Simulation summary

HSE06 predicts that ordered Rb2Al1.5In1.5 (space group Imm2, No. 44) (remark: doubtful: the cell and its end members may not have kept one structure) has a formation energy referenced to the I4/mmm phases of Rb2In3 and Rb2Al3 of 45.17 meV per atom.